Computed values

Calculations on a (112̄0)-oriented surface of Al₂GaN₃ (P3m1) (6.2 Å slab) with DFT-PBEsol yield a mean distance to the nearest neighbour of 1.836 Å, a distance between the film's outermost nuclei of 4.842 Å and a shortest distance between two atoms of 1.785 Å.
Calculations on W substituting for Zr in ZrTaB4 (P6/mmm) (1 in 4) with DFT-PBEsol yield a density of states within about 0.4 eV of the Fermi level of 0.280 states/eV per atom.
With DFT (LDA), we obtain for Ga₂In₂P₃As (Amm2) a mean electron mass of 0.05 m_e.
With PBE+D3, we obtain for a 2D sheet of GaTlSeTe (R3m) (2L) (remark: doubtful: it includes the strain energy of another functional's geometry) a cleavage energy of 0.3 J/m2.